Q: What does optB88-vdW//rev-vdW-DF2 give for the reaction RuO(cymene)* → Ru(cymene)* + O* on Ru(10-15) precovered with 8.9 O per nm² (1.69 nm² cell, cymene: p-cymene) (remark: the same calculation in rev-vdW-DF2 missed its lab check on clean surfaces' barriers; the layer rearranges into a lower form than its reference; the layer has a lower arrangement that the search missed; the search may have missed a lower arrangement of the layer)?
A: The E_a of the reverse step, with the products adsorbed apart as the reference is 1.04 eV.